DFT results

crystal, system, theory, remark, result
gas-phase reaction Nb(CH3)3Cl2 → Nb(CH3)Cl2 + C2H6, -, PBE0-D3(BJ), not checked against measurements, molar enthalpy of reaction at 298 K 75.3 kJ mol⁻¹; reaction entropy at 298 K and 1 bar 170 J/(mol K)
the gas-phase reaction MoO2Br2 + Si(OH)(OSiH3)3 → MoO2(OH)Br + SiBr(OSiH3)3, second reactant: a molecular model of a lone silanol; surface modeled: silica, PBE0-D3(BJ)//ωB97X-D3(BJ), not checked against measurements, enthalpy change from reactants to products at 298 K 43.5 kJ mol⁻¹
vapor-phase NH3 addition to WO2Cl2 producing WO(NH2)(OH)Cl2, -, PW6B95-D3(BJ)//ωB97X-D3(BJ), not checked against measurements, enthalpy change from reactants to products at 298 K -8.6 kJ mol⁻¹
oxidative addition CuCl(g) + HI(g) → CuHClI(g), -, CCSD(T)//ωB97X-D3(BJ), "the same calculation in ωB97M-V missed its lab check on transition metals' reaction enthalpies; a large T1 diagnostic; a species has a lower, rearranged form; a species is a high-lying triplet, not what would really form", enthalpy change from reactants to products at 298 K 121.3 kJ mol⁻¹
gas-phase reaction CH3NCHC(CH2)OH → CH2CCHNCH2 + H2O, -, ωB97M-V//PBE0-D3(BJ), not checked against measurements, molar enthalpy of reaction at 298 K 150.1 kJ mol⁻¹
abstraction RuF5(g) + SiH3(g) → RuF4(g) + SiH3F(g), -, PW6B95-D3(BJ)//ωB97X-D3(BJ), the same calculation in ωB97M-V missed its lab check on transition metals' reaction enthalpies, enthalpy change from reactants to products at 298 K -372.4 kJ mol⁻¹
abstraction GeCl2(g) + CH3(g) → GeCl(g) + CH3Cl(g), -, CCSD(T)//ωB97X-D3(BJ), -, enthalpy change from reactants to products at 298 K 55.3 kJ mol⁻¹
ligand-exchange pathway from MoO2Br2 + AlI3 to MoO2BrI + AlBrI2 in the gas phase, -, CCSD(T)//ωB97X-D3(BJ), not checked against measurements, enthalpy change from reactants to products at 298 K -8.0 kJ mol⁻¹